Formula, Symmetry, Case, Method, Mo–Te nearest-neighbour bond length for charge +3 [Å], Mo–Te nearest-neighbour bond length for charge +2 [Å], Mo–Te nearest-neighbour bond length for charge +1 [Å], Mo–Cd nearest-neighbour bond length for charge 0 [Å]
Mg3CdTe4, "P-43m, No. 215", "interstitial Mo atom (Mo_{i}), chemically ordered alloy", r2SCAN+rVV10, 2.99, 2.99, 2.87, 2.71